Simulation summary

formula	space group	case	theory	remark	result
hydroxylated ZrO2(-111) in the monoclinic phase, with 4.5 bridging OH/nm²	-	reaction O-H* + MoO2Cl2 → O-MoO2Cl* + HCl, lateral cell area 1.33 nm², under 10 Pa of gas	transition-state theory on optB88-vdW//r²SCAN+rVV10	r2SCAN+rVV10 missed its lab check on sticking probabilities; a higher saddle may lie on the way; the saddle covers only part of the step	log10(k_−1/s⁻¹) for the reverse step at 250 °C 5.9; log10 of the fraction of impinging molecules that react at 250 °C 0.0
elementary step CH3NH* + * → CH3N* + H* on θ-CuAl2(001) with Al termination	-	-	harmonic transition-state theory on rev-vdW-DF2	this method missed its lab check on barriers	log10 of the forward rate coefficient in s⁻¹ at 200 °C 3.3; log10 of the forward rate coefficient in s⁻¹ at 300 °C 5.2; log10 of the forward rate coefficient in s⁻¹ at 400 °C 6.4; log10 of the reverse reaction rate per site in s⁻¹ at unit coverages and 300 °C 2.0
RuAl	Pm-3m	P trapped at a vacancy of Ru, P next to 7 Ru and 4 Al, one Al atom moved from its own site to a site of Ru, including the vacancy's formation, P taken from P2 gas, removed Ru referred to the pure element	RPBE on rescaled r²SCAN geometries	not checked against measurements	solution energy E_sol excluding zero-point energy -0.69 eV; heat of solution with the ZPE correction calculated in r2SCAN -0.66 eV
Mo(110) with a terrace F density of 8.0 per nm²	-	etch step *MoF4 + *F → MoF5(g) (the Mo is an adatom, and takes F from the terrace), 1.12 nm² slab cell	rev-vdW-DF2//r²SCAN+rVV10	not checked against measurements; a higher saddle may lie on the way; the product is barely a minimum	energy barrier of the back reaction from the adsorbed products -0.01 eV
Br-substituted anatase TiO2(101), with 0.9 O/nm² of the initially bare surface replaced by 2 Br per O	-	reaction O(surface) + Br2(g) → 2 Br(surface) + 1/2 O2(g), 1.16 nm² slab cell	r²SCAN+rVV10	not checked against measurements	mean energy of reaction for building up this coverage from zero 0.35 eV
NbSi2	P6222	Co on Nb's site	r2SCAN	not checked against measurements; it's magnetic in only some functionals	E_f − E_f,min for Co sites, Nb-rich limit bounded by zero native defect formation energy 3.06 eV; E_f − E_f,min for Co sites, Si-rich limit bounded by zero native defect formation energy 0.00 eV; E_f − E_f,min for Co sites at mid-range chemical potentials 0.00 eV
amorphous SiO2 containing one OH for every six silicon atoms (simulated as Si36O75H6)	-	one triplet O2 molecule, guest stationary in the most stable position of one cell, its centre 2.9 Å from the nearest atom of the empty glass, nearest guest–host pair O–H at 2.89 Å	r²SCAN+rVV10	the glass is a bond-switching model; the search can miss sites where the gas takes an electron or reacts	highest harmonic normal-mode frequency of the gas species with the glass network fixed 1630 cm⁻¹; rigid-host harmonic frequency ω of guest mode 2 (in descending order of frequency) 110 cm⁻¹; 3rd highest harmonic vibrational wavenumber of the guest in the rigid glass 100 cm⁻¹; ω_harm of the guest (4th highest mode, fixed host) 70 cm⁻¹; ω_harm of the guest (5th highest mode, fixed host) 50 cm⁻¹; ω_harm of the guest (6th highest mode, fixed host) 40 cm⁻¹
Si(111) with a full layer of H, one on each top Si atom	-	etch step Cl2(g) → Cl (on a further Si) + Cl (on a further Si), with the surface's Si-Si and Si-Si parted (the first reaction of Cl2 near the Ge-Si back bond of (*Si)GeCl3), 1.15 nm² slab cell	HSE06-D3(BJ)//r²SCAN+rVV10	r2SCAN+rVV10 missed its lab check on barriers; another bond may react more easily; its electronic state is in doubt	activation barrier relative to the adsorbed state 0.95 eV; ETS relative to the separated reactants 0.66 eV; transition-state energy relative to the final state, ETS − EFS 1.46 eV; overall activation barrier (maximum energy increase from any state to a subsequent one) 0.95 eV